DFT results

HfZrCGe [P-6m2], neutral Zr vacancy, 32-atom cell, from the pure elements
functional: LDA
remark: doubtful: it includes the strain energy of another functional's geometry
defect formation enthalpy ΔH_f: 5.1 eV

Pd5Zn6 [C2/m], (010) surface, 12.8 Å film
functional: PET-OMat-S (machine-learned potential)
surface energy per unit area: 0.9 J/m²

Ag2SiTeSe2 [Imm2]
functional: r²SCAN
mean atomic volume: 27 A^3/atom

Cr5MnRh6 [Cmmm], (010) surface plane, 16.9 Å film
functional: SevenNet-l3i5 (machine-learned potential)
remark: not the ground state
surface energy per unit area: 1.9 J/m²

Nb2NiGe2 [C2/m], (001) surface plane, 8.2 Å film
functional: vdW-DF3-opt1
work function Φ: 4.3 eV

TiCu5In2 [P4/mmm], neutral point defect Cu_In (14-fold site), 32-atom cell
functional: r²SCAN
average displacement of first-nearest-neighbor atoms away from the defect site: -0.097 angstrom
maximum atomic displacement in the host lattice: 0.164 angstrom

CaPdAs2 [Cmcm], (001) surface plane, 6.9 Å film
functional: optB88-vdW
computed band gap: 0.0 eV

Zr2NiPdBi2 [Pmm2]
functional: vdW-DF2
mean density of states in a window of roughly ±0.4 eV centred on E_F: 0.760 states/eV per atom

CdAl4As4S [Cm]
functional: HSE06
onset energy of strong light absorption (abs. coeff. 10/μm): 3.546 eV
reflectance (589 nm): 24.42 %
refractive index at a wavelength of 589 nm: 2.954
k (589 nm): 0.000
refractive index at a wavelength of 193 nm: 1.864
k (193 nm): 2.611

Y3GeTe2 [Immm], (100) surface, 6.3 Å film
functional: r2SCAN+SOC
computed band gap: 0.0 eV

ordered Hf0.5Zr0.5Sb0.5As0.5 [P-6m2], (11-20) surface plane, 5.8 Å film
functional: HSE06
mean density of states in a window of roughly ±0.2 eV centred on E_F: 0.342 states/eV per atom

Cs2PdTe2 [Immm], (010) surface plane, 8.2 Å film
functional: SevenNet-0 (machine-learned potential)
surface energy per unit area: 0.2 J/m²

CsScS2 [R3m], (11-20) surface plane, 9.6 Å film
functional: PET-OMat-S (machine-learned potential)
surface energy per unit area: 0.3 J/m²

La2Pd3ZnGe4 [C222], Cu substituting for Ge (site 2 of 3), 1 in 12
functional: r²SCAN
a-axis lattice constant: 6.101 angstrom
b-axis lattice constant: 6.131 angstrom
c lattice constant: 10.36 angstrom
avg. dopant–NN distance (4 neighbors): 2.552 angstrom
relative change in volume per atom: -0.675 %

Ta4Al2CN [P-3m1], neutral point defect V_N, 32-atom cell
functional: AM05
mean density of states in a window of roughly ±0.4 eV centred on E_F: 0.373 states/eV per atom

PtTeSe4 [P-1]
functional: HSE06+D3(BJ)
mean density of states in a window of roughly ±0.4 eV centred on E_F: 0.236 states/eV per atom

wolframite-type MgMoO4, (001) surface plane, 4.9 Å film
functional: r²SCAN
CBM depth below vacuum: 3.9 eV

CuSiO3 [Pmma], point defect Pd_Cu, 1 in 6
functional: r2SCAN+D3(BJ)
remark: not the ground state
net μ_spin per cell: 5 Bohr magnetons
highest spin moment of any atom: 0.727 Bohr magnetons

PbZnTe2 [P3m1], nanosheet, 1 layer
functional: GW (G₀W₀@r2SCAN)
computed band gap: 2.5 eV

Hf2SnSb3 [P-4m2], neutral point defect V_Sn, 24-atom cell
functional: HSE06
mean density of states in a window of roughly ±0.4 eV centred on E_F: 0.293 states/eV per atom

Co3Ir3Cu2Al6 [Pm]
functional: HSE06
remark: doubtful: it includes the strain energy of another functional's geometry
E_form: -0.2 eV atom⁻¹

ordered Mg0.25Cd0.75Te0.125S0.125Se0.75 [P1]
functional: r²SCAN
E_form: -0.9 eV atom⁻¹

W2VReS8 [Imm2, orthorhombic], neutral rhenium-on-sulfur antisite (site 4 of 4), vs. pure elements, 24 atoms/cell
functional: PBEsol
remark: doubtful: it includes the strain energy of another functional's geometry
defect formation enthalpy ΔH_f: 6.5 eV

Nb3Fe7CoAl [P3m1], neutral Nb vacancy (next to 12 Fe and 4 Nb), 36-atom cell, from the pure elements
functional: r²SCAN
remark: not the ground state
defect formation enthalpy ΔH_f: 3.1 eV